Crystal & System & Method & Result \\
\hline
SiClCH₂CHCH₂ on Ni-terminated δ-Ni₂Si(100), indexed with b < a < c & - & rev-vdW-DF2 & minimum adsorbate–surface C–Ni distance 2.04 angstrom; minimum adsorbate–surface Si–Ni distance 2.22 angstrom; shortest bond from adsorbate Si to surface Si 2.81 angstrom; minimum adsorbate–surface Cl–Ni distance 2.32 angstrom; longest C–C bond in the adsorbed species 1.51 angstrom; intramolecular C–Si bond length of the adsorbed species 1.92 angstrom \\
Al(C₂H₅)₂(acetylacetonate) adsorbed on Al/Ni-terminated NiAl(110) & acac: acetylacetonate & rev-vdW-DF2 & minimum adsorbate–surface C–Ni distance 2.04 angstrom; minimum adsorbate–surface O–Al distance 1.86 angstrom; minimum adsorbate–surface C–Al distance 2.52 angstrom; length of the longest Al-C bond within the adsorbed species 1.98 angstrom; longest C–C bond in the adsorbed species 1.54 angstrom; length of the longest Al-O bond within the adsorbed species 1.89 angstrom \\
hexafluorobutadiene adsorbed on bare Ni(111) & associative (non-dissociative) adsorption at 1.20 nm⁻² & rev-vdW-DF2 & shortest C-Ni bond length between adsorbate and surface 1.91 angstrom \\